Benchmark for RuAsSe (P21/c)

### Density
| source | value | notes |
|---|---|---|
| r2SCAN+rVV10 | 8.06 g/cm³ | calculated |
| DFT-HSE06 | 8.172 g/cm³ | calculated |
| DFT-r2SCAN | 7.99 g/cm³ | calculated |
| expt. | 8.11 g/cm³ | arsenopyrite type, 298 K, X-ray density |